Computed values

Compound; Space group; Method; Maximum PM-phase persistent d-shell moment [μB]; max. instantaneous d moment [μB]
trigonal CoRbO6Cl; P312; PBEsol+DMFT; 0.929; 1.533